First-principles data

| Crystal | Symmetry | Functional | Remark | Result |
|---|---|---|---|---|
| Ni1 O6 Se1 Zn2 | C2/c, monoclinic | r²SCAN+U | the magnetic order is undecided | highest magnetic moment on any atom 1.68 μ_B; saturation magnetization 0.22 T; lowest energy among non-FM spin configurations, referenced to FM 0.0 meV per magnetic atom |
| Ac1 Ba1 N4 | C2/m, monoclinic | r2SCAN | - | highest magnetic moment on any atom 0.22 μ_B; saturation magnetization 0.00 T; absolute DOS spin polarization at E<sub>F</sub> 0.00 %; lowest energy among non-FM spin configurations, referenced to FM -14 meV per magnetic atom |
| Sc2ZnN | P4/nmm | r2SCAN | - | highest magnetic moment on any atom 0.31 μ_B; saturation magnetization 0.21 T; absolute DOS spin polarization at E<sub>F</sub> 45 % |
| Mg4 O16 Ti7 V1 | R-3m, rhombohedral | r2SCAN | - | highest magnetic moment on any atom 1.93 μ_B; saturation magnetization 0.00 T; absolute DOS spin polarization at E<sub>F</sub> 0.00 %; lowest energy among non-FM spin configurations, referenced to FM -26 meV per magnetic atom |
| NiAs-type manganese selenide | - | r2SCAN | - | highest magnetic moment on any atom 4.33 μ_B; saturation magnetization 0.00 T; lowest energy among non-FM spin configurations, referenced to FM -179 meV per magnetic atom |
| As4 Fe1 Mn3 | P-3m1, trigonal | r2SCAN | - | highest magnetic moment on any atom 3.78 μ_B; saturation magnetization 1.19 T; absolute DOS spin polarization at E<sub>F</sub> 39 %; lowest energy among non-FM spin configurations, referenced to FM 20 meV per magnetic atom |
| delafossite silver chromite | R-3m, rhombohedral | r2SCAN | - | highest magnetic moment on any atom 2.40 μ_B; saturation magnetization 0.00 T; lowest energy among non-FM spin configurations, referenced to FM -13 meV per magnetic atom |
| TlFeO2 | P212121 | r²SCAN+U | - | highest magnetic moment on any atom 3.68 μ_B; saturation magnetization 0.00 T; lowest energy among non-FM spin configurations, referenced to FM -313 meV per magnetic atom |
| Ni7 Pt1 | Fm-3m, cubic | r2SCAN | - | highest magnetic moment on any atom 0.93 μ_B; saturation magnetization 0.73 T; absolute DOS spin polarization at E<sub>F</sub> 72 %; lowest energy among non-FM spin configurations, referenced to FM 66 meV per magnetic atom |
| Co2 Si2 Ta1 V1 | Pmn2<sub>1</sub>, orthorhombic | r2SCAN | the magnetic order is undecided | highest magnetic moment on any atom 0.41 μ_B; saturation magnetization 0.00 T; absolute DOS spin polarization at E<sub>F</sub> 0.00 %; lowest energy among non-FM spin configurations, referenced to FM -1 meV per magnetic atom |
| Cu1 O3 Sc1 | Pnma, orthorhombic | r²SCAN+U | - | highest magnetic moment on any atom 0.90 μ_B; saturation magnetization 0.00 T; lowest energy among non-FM spin configurations, referenced to FM -218 meV per magnetic atom |
| LiTiO2 | Fd-3m | r2SCAN | - | highest magnetic moment on any atom 0.58 μ_B; saturation magnetization 0.04 T; absolute DOS spin polarization at E<sub>F</sub> 12 %; lowest energy among non-FM spin configurations, referenced to FM -10 meV per magnetic atom |
| Co4 Hf1 Mn2 Sc1 | P4/mmm, tetragonal | r2SCAN | - | highest magnetic moment on any atom 3.40 μ_B; saturation magnetization 1.03 T; absolute DOS spin polarization at E<sub>F</sub> 30 %; lowest energy among non-FM spin configurations, referenced to FM 119 meV per magnetic atom |
| Cr1 O8 Ti2 V2 | P1, triclinic | r²SCAN+U | - | highest magnetic moment on any atom 2.42 μ_B; saturation magnetization 0.00 T; lowest energy among non-FM spin configurations, referenced to FM -17 meV per magnetic atom |
| Nb1 O8 V3 | Immm, orthorhombic | r²SCAN+U | - | highest magnetic moment on any atom 1.42 μ_B; saturation magnetization 0.37 T; lowest energy among non-FM spin configurations, referenced to FM 7 meV per magnetic atom |
| Al11 Cu4 Mn13 Te32 | P-4, tetragonal | r²SCAN+rVV10 | the magnetic order is undecided | highest magnetic moment on any atom 4.36 μ_B; saturation magnetization 0.03 T; absolute DOS spin polarization at E<sub>F</sub> 54 %; lowest energy among non-FM spin configurations, referenced to FM -66 meV per magnetic atom |
| Ca1 Mn1 S4 Si1 | Pmn2<sub>1</sub>, orthorhombic | r2SCAN | - | highest magnetic moment on any atom 4.17 μ_B; saturation magnetization 0.00 T; lowest energy among non-FM spin configurations, referenced to FM -6.2 meV per magnetic atom |
| Gd2ZrO5 | Cmcm | r2SCAN | - | highest magnetic moment on any atom 6.83 μ_B; saturation magnetization 0.00 T; lowest energy among non-FM spin configurations, referenced to FM -4 meV per magnetic atom |
| Mg1 N1 O1 Ti1 | P4/mmm, tetragonal | r2SCAN | - | highest magnetic moment on any atom 0.30 μ_B; saturation magnetization 0.00 T; absolute DOS spin polarization at E<sub>F</sub> 0.00 %; lowest energy among non-FM spin configurations, referenced to FM -8 meV per magnetic atom |
| Cr1 La1 O1 S2 | Pnma, orthorhombic | r2SCAN | - | highest magnetic moment on any atom 2.42 μ_B; saturation magnetization 0.40 T; lowest energy among non-FM spin configurations, referenced to FM 1 meV per magnetic atom |
| S6 Se2 V5 | C2/m, monoclinic | r2SCAN | - | highest magnetic moment on any atom 1.80 μ_B; saturation magnetization 0.44 T; lowest energy among non-FM spin configurations, referenced to FM 6 meV per magnetic atom |
| Cl14 Co7 O24 Si12 | P-3, trigonal | r²SCAN+U+rVV10 | the magnetic order is undecided | highest magnetic moment on any atom 2.66 μ_B; saturation magnetization 0.25 T; lowest energy among non-FM spin configurations, referenced to FM 0.0 meV per magnetic atom |
| ferric titanate (Fe<sub>2</sub>TiO<sub>5</sub>) | P-1, triclinic | r²SCAN+U | - | highest magnetic moment on any atom 3.86 μ_B; saturation magnetization 0.00 T; lowest energy among non-FM spin configurations, referenced to FM -164 meV per magnetic atom |
| Al3 Co1 Mn2 | P4/mmm, tetragonal | r2SCAN | - | highest magnetic moment on any atom 3.12 μ_B; saturation magnetization 0.00 T; absolute DOS spin polarization at E<sub>F</sub> 0.00 %; lowest energy among non-FM spin configurations, referenced to FM -16 meV per magnetic atom |
| Mg6 Ni1 O9 Zn2 | P-3m1, trigonal | r2SCAN | - | highest magnetic moment on any atom 1.63 μ_B; saturation magnetization 0.00 T; lowest energy among non-FM spin configurations, referenced to FM -2 meV per magnetic atom |
| CrFeB8 | P21/c | r2SCAN | - | highest magnetic moment on any atom 0.82 μ_B; saturation magnetization 0.00 T; absolute DOS spin polarization at E<sub>F</sub> 0.00 %; lowest energy among non-FM spin configurations, referenced to FM -14.3 meV per magnetic atom |
| Mn1 O6 Pd1 Pt2 | R3, rhombohedral | r²SCAN+U | - | highest magnetic moment on any atom 4.09 μ_B; saturation magnetization 0.00 T; lowest energy among non-FM spin configurations, referenced to FM -19 meV per magnetic atom |
| Ba3Yb2Co2N4 | Pccn | r2SCAN | - | highest magnetic moment on any atom 1.56 μ_B; saturation magnetization 0.00 T; absolute DOS spin polarization at E<sub>F</sub> 0.00 %; lowest energy among non-FM spin configurations, referenced to FM -16 meV per magnetic atom |
| Al2 Bi5 O12 | C2/m, monoclinic | r2SCAN | the magnetic order is undecided | highest magnetic moment on any atom 0.10 μ_B; saturation magnetization 0.05 T; absolute DOS spin polarization at E<sub>F</sub> 72 %; lowest energy among non-FM spin configurations, referenced to FM 2 meV per magnetic atom |
| C3 Ti2 V1 | P6<sub>3</sub>/mmc, hexagonal | r2SCAN | - | highest magnetic moment on any atom 0.41 μ_B; saturation magnetization 0.12 T; absolute DOS spin polarization at E<sub>F</sub> 8 %; lowest energy among non-FM spin configurations, referenced to FM 10.6 meV per magnetic atom |
| Cr5 Cu1 S8 | F-43m, cubic | r2SCAN | - | highest magnetic moment on any atom 3.05 μ_B; saturation magnetization 0.71 T; absolute DOS spin polarization at E<sub>F</sub> 100 %; lowest energy among non-FM spin configurations, referenced to FM 30 meV per magnetic atom |
| Co2 Fe1 Sc1 | Fm-3m, cubic | r2SCAN | - | highest magnetic moment on any atom 3.10 μ_B; saturation magnetization 1.11 T; absolute DOS spin polarization at E<sub>F</sub> 61 %; lowest energy among non-FM spin configurations, referenced to FM 209 meV per magnetic atom |